{"compound": "orthorhombic Zn2HgS2Se", "space_group": "Imm2", "method": "GGA-PBEsol", "remark": "doubtful", "mean lattice thermal conductivity at 300 K [W/(m K)]": 2.344, "mean lattice thermal conductivity at 300 K with a single isotope of each element [W/(m K)]": 2.394}